1. TaCo(110) surface (No. 63), 4.2 Å thick layer: PBEsol computed band gap 0.00 eV
2. AlGeP(112̄0) surface (No. 156), 9.8 Å thick layer: HSE06 computed band gap 0.85 eV